DFT results

## sapphire (alumina), arsenic-for-oxygen substitution, charge 0, 1 unpaired e⁻, defect conc. 1E20/cm³, temp. 300 K, BTE-RTA
PBEsol (partly with r2SCAN force constants) + T-matrix and Boltzmann transport results
remark: the same calculation in r2SCAN missed its lab check; leaves out scattering by the defect's spin or reorientation
phonon frequency at 50% cumulative lattice thermal conductivity: 4.1 THz
phonon MFP Λ at κ_cum/κL = 50%: 36 nm

## wurtzite-phase Zn0.67Mg0.33O (0001) layer between two grounded B-terminated TiB2 (0001) contacts, 8 cation monolayers, alloy ordered with zigzag chains of the minor cation, misfit taken up by straining the AlB2-type TiB2, atomically abrupt interfaces, no domain walls
PBEsol with a finer k-mesh on r2SCAN+rVV10 geometries results
remark: the same calculation in HSE06 missed its lab check; the electrode is strained by up to 7.3%; an electrode reconstructed; carriers spilled into the film in r2SCAN+rVV10, so barriers and fields reflect a pinned band edge, not the interface
Φn (P pointing away from the interface): -1.11 eV
φBn at the interface where P points from the film into the electrode: 0.96 eV
hole injection barrier at the electrode from which the polarization points away: 2.70 eV
depth of the valence-band maximum below the electrode Fermi level (P toward the interface): 0.62 eV